Calculated properties

| formula | space group | system | functional | remark | result |
|---|---|---|---|---|---|
| In-Ga-Zn oxide (amorphous, 2:1:1 metal atomic ratio) | - | O atom (bonded to 2 In and 1 Ga; 4.00 Å from the defect) at an O vacancy (charge 0; the missing O was bonded to 1 In, 1 Ga and 1 Zn; nearest metals Ga at 1.5 Å, In at 1.7 Å, Zn at 2.0 Å, Ga at 3.1 Å and Zn at 3.5 Å) | LAK on r2SCAN geometries | such values missed their lab check; a learned potential made the glass | ¹⁷O quadrupole coupling constant (C_Q) 4.71 MHz |
| the reaction SiF2* → SiF* + F* on Si-terminated IrSi(011) (axes b < a < c) | - | - | RPBE//rev-vdW-DF2 | - | reaction barrier measured from the adsorbed reactant 0.45 eV; transition-state level on the energy profile, with the gas-phase reactant as zero -1.85 eV |
| the gas-phase dissociative ionization e⁻ + FeCl2(CO)4 → FeCl(CO)4 + Cl⁺ + 2 e⁻ | - | - | PBE0-D3(BJ)//ωB97X-D3(BJ) | not checked against measurements; the double hybrid and the other functionals disagree | thermochemical threshold at 0 K 15.37 eV |
| amorphous In-Zn-O with In:Zn = 1:1 | - | O atom (of a hydroxyl; neighbours Zn at 2.08 Å (which has 4 O), Zn at 2.08 Å (4 O), Zn at 2.23 Å (4 O); H at 0.971 Å; 0.97 Å from the defect) at interstitial H (charge +1; as a hydroxyl; nearest metals Zn at 2.5 Å, Zn at 2.6 Å, Zn at 2.6 Å, Zn at 2.7 Å and Zn at 2.7 Å), 1 eV broadening, energy scale calibrated to ZnO's measured peak | LAK with a full core hole on r2SCAN geometries | such values missed their lab check; a learned potential made the glass; the structure isn't a minimum in HSE06; includes a lasting rearrangement of the glass | O K-edge absorption onset at a cross section of 0.25 Mb 533.57 eV; O K-edge XAS centroid (528–548 eV) 539.14 eV; photon energy of the 1st of 2 absorption maxima at the oxygen K edge 535.4 eV; energy position of oxygen K-edge XANES peak 2 of 2 543.5 eV |
| gas-phase reaction Pb(NMe2)2 → Pb(NMe2) + NMe2 | - | - | ωB97M-V//PBE0-D3(BJ) | not checked against measurements | BDE at 298 K 188.1 kJ mol⁻¹; Gibbs energy change on reaction at 298 K and 1 bar 135 kJ mol⁻¹; Gibbs energy change on reaction at 500 K and 1 bar 98 kJ mol⁻¹; Gibbs energy change on reaction at 700 K and 1 bar 61 kJ mol⁻¹ |
| the gas-phase dissociative ionization e⁻ + Cu(acac)(CO) → Cu(acac)⁺ + CO + 2 e⁻ | - | acac: acetylacetonato | ωB97M-V//ωB97X-D3(BJ) | not checked against measurements; the double hybrid and the other functionals disagree | thermochemical threshold at 0 K 9.13 eV |
| amorphous Al₂O₃ with 7.2×10¹⁴ OH/cm² | - | reaction C3H7O* + H* → iPrOH at a full inhibitor layer of isopropanol (bound by iPrOH + OH* → C3H7O* + H2O; 3.6 per nm²), 1.11 nm² cell | r2SCAN+rVV10 | one patch of a glass that a learned potential made; the slab has a lower form | Bader partial charge on the reacting Al atom in the transition-state structure 2.58 e; Bader partial charge on the reacting H atom in the transition-state structure 0.62 e |
| c-silicon | - | Ag-H pair (Ag_{Si}–Hᵢ), charge -1, Cs symmetry, local vibrational mode: the highest of 2, mainly a stretch of Si-H | HSE06 at r2SCAN's lattice | rough, as the stretch pulls hard on its neighbours | harmonic frequency calculated in the 64-atom host supercell with one k-point 1894 cm-1 |
| free-standing Hf₀.₅Zr₀.₅O₂ slab (parent phase: polar orthorhombic Pca21, orientation: (100), cation layers: 6) | - | polar axis c, Hf and Zr in alternate planes, at -3% biaxial strain, bare | one-shot HSE06 on r2SCAN+rVV10 orbitals and geometries | not checked against measurements; the k-mesh can miss a band edge | electron affinity of the P+ face measured from the bulk EC 2.96 eV; electron affinity of the P− face measured from the bulk EC 3.14 eV |
| the reaction Rh(C2H4)2* → Rh(C2H4)* + C2H4* on Al/Rh-terminated RhAl(110) | - | - | harmonic transition-state theory on optB88-vdW//rev-vdW-DF2 | the same calculation in rev-vdW-DF2 missed its lab check on barriers | log10(k1/s⁻¹), forward step, T = 200 °C 1.8; log10(k1/s⁻¹), forward step, T = 300 °C 3.7; log10(k1/s⁻¹), forward step, T = 400 °C 5.0; log10(k_rev/s⁻¹) at 300 °C, per site at unit coverages 3.5 |
| In3AlAs4 | P-43m | Ge on In's site, an ordered alloy, in the growth that favours it most, with chemical potentials relative to the elements of 0 eV for Ge and -0.61 eV for In | r2SCAN+rVV10 with HSE06 band edges + a hydrogenic model with r2SCAN's band mass | not checked against measurements | formation energy at the VBM for charge state 0 0.69 eV |
| amorphous InGaZnO4 | - | O atom (neighbours Zn at 1.89 Å (which has 4 O), Ga at 1.97 Å (6 O), In at 2.19 Å (6 O), In at 2.34 Å (7 O); 2.52 Å from the defect) at interstitial H (charge 0; as H on metal; nearest metals Zn at 1.8 Å, Zn at 2.3 Å, In at 3.2 Å, Ga at 3.2 Å and In at 3.3 Å) | HSE06 on r2SCAN geometries | a learned potential made the glass; the structure isn't a minimum in HSE06; this form is never the stable one in HSE06 | isotropic component of the ¹⁷O hyperfine tensor -29.5 MHz; smallest-magnitude principal value of the ¹⁷O hyperfine tensor -10.9 MHz; ¹⁷O hyperfine tensor eigenvalue of second-largest magnitude -11.1 MHz; ¹⁷O hyperfine tensor eigenvalue of greatest magnitude -66.5 MHz |
| gaseous Ru(C6H8)(C6H6) (C6H8 has SMILES C1=CCCC=C1) | - | from the crystal with space group P212121, 4 formula units per primitive cell | rev-vdW-DF2 | - | magnitude of the molecular dipole 1.39 D; lowest vibrational frequency in the harmonic approximation 11 cm-1; mean distance between bonded ruthenium and carbon atoms 2.197 Å |
| reaction RuO(cod)* → Ru(cod)* + O* on Ru(0001) | - | cod: 1,5-cyclooctadiene | rev-vdW-DF2 | - | breaking Ru-O bond distance at the TS 3.07 Å; transition-state imaginary-mode wavenumber with immobile slab atoms, sign dropped 48 cm-1; net Bader charge of the adsorbate at the transition state -0.68 e; zero-point energy correction to the forward activation energy -0.03 eV |
| reactant complex of the gas-phase reaction Mo(MeCp)(CO)2(NO) + Si(OH)4 → Mo(OSi(OH)3)(CO)2(NO) + MeCpH | - | singlet; second reactant: a molecular model of a silanol, in a model with no Si-H; surface modeled: silica; MeCpH: 1-methylcyclopentadiene | ωB97X-D3(BJ) | - | S − S(separated reactants) at 298 K and 1 bar -170.8 J/(mol K); Σq_Hirshfeld (atoms of reactant 1) 0.05 e |
| the gas-phase dissociative ionization e⁻ + InH3(NHMe2) → InH2(NHMe2)⁺ + H + 2 e⁻ | - | - | PBE0-D3(BJ)//ωB97X-D3(BJ) | not checked against measurements | thermochemical threshold at 0 K 8.51 eV |
| reaction Ir(acac)(CO)2* + O* → Ir(CO)2* + CH3C(O)2CHC(CH3)O* on Ir(211) | - | acac: acetylacetonate | RPBE//rev-vdW-DF2 | the saddle is only one stage's, and another may be higher; DFT didn't follow the whole path; the saddle is mainly another motion than the bond's breaking | ETS − EIS, with the reactants adsorbed separately as the initial state 2.44 eV |
| SiI₃N(CH₃)₂ on Si-terminated Mo₅Si₃(110) | - | - | optB88-vdW//rev-vdW-DF2 | the same calculation in rev-vdW-DF2 missed its lab check on binding energies | harmonic ΔG_ads at 200 °C, 10 Pa 0.31 eV; harmonic ΔG_ads at 300 °C, 10 Pa 0.60 eV; harmonic ΔG_ads at 400 °C, 10 Pa 0.89 eV |
| polar o-Hf₀.₅Zr₀.₅O₂ with 6.25% of the cations replaced by Ti | - | clamped to the polar phase's (111) plane at -3% biaxial strain, in its own lowest orientation, one quasi-random Hf15Zr15Ti2O64 cell | r2SCAN+rVV10 | - | volume per cation site 32.04 Å3; average in-plane normal stress, (σ1 + σ2)/2, tension positive -13.4 GPa |
| the aqueous cleavage of the Si-O bond of SiF3-OSi(OH)F2 (a cluster model of SiO2) by HF2⁻ | - | 3 further explicit waters, etchant at 1 mol/L, associative path | ωB97M-V/SMD//B3LYP-D4 | this method missed its lab check; the change with temperature is unreliable | Gibbs free energy barrier at 80 °C (largest rise from the reactants or any preceding minimum) 24.2 kJ mol⁻¹; log10(k_Eyring/s⁻¹) per bond at 80 °C with 1 mol/L etchant 9.3 |
| bare Co(0001) versus amorphous SiO2 with 4.1 OH per nm² | - | initial uptake of MoCl5 after the inhibitor 3-hexyne (100 Pa; a full layer wherever it stays), precursor at 10 Pa | transition-state theory on r2SCAN+rVV10 (no better than guessing on published processes) | this method missed its lab check on sticking probabilities; first steps on ideal surfaces, not a film's selectivity; one patch of a glass that a learned potential made; the slab has a lower form; this approach missed its lab check on selectivity; uptake on Co(0001) is rough; uptake on SiO2 may be too low | orders of magnitude by which uptake on Co(0001) is faster than on SiO₂ at 250 °C 0.6 |
| ZrC | Fm-3m | Cu migration by the vacancy mechanism, on Zr's site, paired with a vacancy of Zr | RPBE on r2SCAN geometries | the same calculation in r2SCAN missed its lab check; a lower path may be missing | activation energy of diffusion at a fixed vacancy concentration 0.56 eV |
| H-covered Ge(110) surface, apart from the reacting sites | - | reaction Al(CH3)3(g) → Al(CH3)2* + CH3* (dissociative adsorption) at two bonded surface atoms (bare Ge and bare Ge), 1.36 nm² cell | HSE06-D3(BJ)//r2SCAN+rVV10 | not checked against measurements | adsorption energy prior to reaction, negative for binding -0.82 eV; energy change on going from the separated reactants to the product -2.10 eV |
| gaseous Ga(NEtMe)3 | - | - | PBE0-D3(BJ) | - | dipole moment of the molecule, μ 0.27 D; orbital energy of the HOMO -5.69 eV; calculated E_LUMO − E_HOMO 5.46 eV; zero-point energy (ZPE) 869.7 kJ mol⁻¹; standard entropy S° at 298 K 589 J/(mol K); harmonic IR peak position of the most intense band 2959 cm-1 |
| splitting of the silicon–nitrogen bond of Si(OH)₂-NH in the Si(OH)₂NH(SiH₂NH)₃ ring, a molecular model of silicon nitride, on reaction with HF₂⁻ in water | - | 3 further explicit waters, etchant at 1 mol/L, associative path | PBE0-D3(BJ)/SMD//B3LYP-D4 | this method missed its lab check; the change with temperature is unreliable; ωB97M-V's Si-N barriers are far below those from measured etch rates | log10(k_Eyring/s⁻¹) per bond at 80 °C with 1 mol/L etchant 2.8 |
| the I2 stacking fault on (0001) in a random hcp Ru0.833Pt0.167 alloy | - | without segregation | RPBE on r2SCAN geometries | the same calculation in r2SCAN missed its lab check | SFE 298 mJ/m² |
| alpha-quartz silica | P3₂21 | C-Cu pair (C_{O}–Cuᵢ), charge 0, spin 1/2, about C1 symmetry, nucleus: Cu with 1 C at 1.82 Å and 1 O at 1.94 Å, part of the defect, 1.82 Å from the atom with the most spin | PBEsol on HSE06 geometries | not checked against measurements | copper-63 quadrupolar coupling constant 39.9 MHz |
| aqueous equilibrium [ZnF3(H2O)2]⁻ + F⁻ ⇌ [ZnF4]²⁻ + 2 H2O | - | - | r2SCAN-D4/SMD//B3LYP-D4 with 12 explicit outer waters | the same calculation in ωB97M-V/SMD missed its lab check; the method's mean absolute error on like measurements is 1.9 log units | base-10 logarithm of the binding constant K at 25 °C -4.4 |
| addition channel of the gas-phase RuO₄ + SiH₂Cl₂ reaction leading to RuO₃(SiH₂ClO)Cl | - | - | ωB97X-D3(BJ) | - | S(TS) − S(separated reactants) at 298 K and 1 bar on the singlet spin surface -153.2 J/(mol K); zero-point vibrational energy contribution to the enthalpy of activation from separated reactants along the singlet path 2.8 kJ mol⁻¹ |
| 6-layer stack of InSe in AbbA BccB AbbA BccB AbbA BccB stacking | - | sites lettered from the bottom, anions in capitals | HSE06 on r2SCAN+rVV10 geometries | not checked against measurements | calculated electronic band gap 1.38 eV |
| initially bare wurtzite ZnO(101̄0) after substituting 2 F for each of 1.5 O per nm² | - | removal of one surface atom as ZnF2(g), 1.34 nm² cell | r2SCAN+rVV10 | not checked against measurements; an upper bound | minimum removal energy over the sites sampled, any ligands coming from the surface 3.64 eV |
| B1 MgO with 1 substitutional Be on the Mg sublattice per 16-formula-unit supercell | - | (111) film at +1% biaxial strain, space group Cm, pseudocubic axes a ≤ b ≤ c | PBEsol on r2SCAN+rVV10 geometries | not checked against measurements | average Born effective charge of Mg along the a axis 1.97 e; average Born dynamical charge of Mg along b 1.97 e; mean cc component of the Born effective charge tensor of Mg 1.97 e; average Born effective charge of Be along the a axis 2.00 e; average Born dynamical charge of Be along b 2.01 e; mean cc component of the Born effective charge tensor of Be 2.01 e |